Calculated properties

* Co(Me-amd)2 adsorbed on Co(0001), Me-amd: N,N'-dimethylacetamidinate: rev-vdW-DF2 shortest bond from adsorbate Co to surface Co 2.31 Å, shortest bond from adsorbate N to surface Co 1.96 Å, shortest bond from adsorbate C to surface Co 2.09 Å, longest Co-N bond length within the adsorbate 1.96 Å, longest C-N bond length within the adsorbate 1.47 Å, C-C bond length within the adsorbate 1.50 Å